With RPBE ΔSCF on r2SCAN+rVV10 geometries, we obtain for a surface Ta atom (bonded to 10 Ta, and to C of the adsorbate; level with the adsorbate-free surface's top heavy atom) beside the adsorbed product of the step GaMe3 → GaMe2* + Me* on adsorbate-free Ta (110) facet (adsorbate coverage of 0.81 per nm²) (remark: its lab check passed, but had no case like this; the product may have lower forms) a Ta 4f7/2 binding energy (referenced to the Fermi level, calibrated to one measured line) of 22.02 eV and a Ta 4f7/2 binding energy shift relative to the substrate peak of 0.46 eV.
Calculations on a surface Ta atom (bonded to 5 N, and to Si of the adsorbate; 0.5 Å below the adsorbate-free surface's top heavy atom) beside reacted SiI4 (split into I2Si (on Ta) and 2 × I (on Ta)) on clean (100) facet of the cubic polymorph of TaN (distorted structure) (adsorbate coverage of 0.65 per nm²) with RPBE ΔSCF on r2SCAN+rVV10 geometries (remark: its lab check passed, but had no case like this; the thin slab distorts; the surface is metastable, as it has a lower form; the slab is probably too thin, so it may be 0.4 eV off; its calibration, in a metal, may not carry over; other products may be lower) yield a Ta 4f7/2 binding energy (referenced to the Fermi level, calibrated to one measured line) of 23.44 eV.